Computed values

We ran PBEsol on Al replacing Fe (next to 8 Fe) in Fe-Co-Pt-Ni compound Fe₆Co₂PtNi [P4mm, #99] (doped with 16.7% aluminum) and found that its average DOS within approximately ±0.4 eV of the Fermi level is 0.856 states/eV per atom, its spin polarization near EF is -46.71 %, its cell spin magnetic moment is 16.55 μB and its maximum spin magnetic moment on a single atom is 2.834 μB. We ran PBEsol on a neutral Rh-site vacancy (5-fold site) in lanthanum rhodium phosphide (LaRh₂P₂) [P4/nmm, #129] (calculated in a cell of 40 atoms) (remark: doubtful: it relaxed to a cell whose proportions differ from the given one's by over 8%) and found that its average DOS within approximately ±0.4 eV of the Fermi level is 0.541 states/eV per atom. When nickel hafnium arsenide (NiHfAs₂) [Pnma, #62] is calculated with r²SCAN+rVV10, the average DOS within approximately ±0.4 eV of the Fermi level is 0.452 states/eV per atom. When Al substituting for Ge in PtNi3GeSi3 [R3] (1 in 4) is calculated with HSEsol (remark: doubtful: the average over energy may be far from the value at the Fermi level itself, and can even change the other way), the average DOS within approximately ±0.4 eV of the Fermi level is 0.249 states/eV per atom. We ran optB86b-vdW on a neutral In-on-Cu antisite defect (site 2 of 2) in Cu-In-Ga compound Cu₆InGa [P6̄m2, #187] (calculated in a cell of 24 atoms) and found that its average DOS within approximately ±0.4 eV of the Fermi level is 0.299 states/eV per atom. When a neutral Ag vacancy in PtAgCu6 [P4/mmm] (32-atom cell) is calculated with MS0, the average DOS within approximately ±0.4 eV of the Fermi level is 0.331 states/eV per atom. We ran SOGGA11 on Ca substituting for Y (5-fold site) in Y5Ir3 [Cc] (1 in 20) and found that its average DOS within approximately ±0.4 eV of the Fermi level is 0.671 states/eV per atom. We ran PBEsol on Au substituting for Mg (13-fold site) in Mg3RhAg2 [P4/mmm] (1 in 12) and found that its average DOS within approximately ±0.4 eV of the Fermi level is 0.327 states/eV per atom.